DFT results

Compound, Case, Method, Remark, Length of the new H-Ge bond in the product [Å]
"Ge-capped Si(001)-(2×1) surface, otherwise clean", "reaction Ga(C2H5)2* → GaC2H5* + H* + C2H4(g) (β-hydride elimination; the group's β H atom goes to a surface Ge atom that is three or more bonds from its site) at the two atoms of one dimer (Ge-Ga(C2H5)2 and Ge-H), periodic cell with a 2.36 nm² cross section", r2SCAN+rVV10, the surface rearranged as it relaxed, 1.54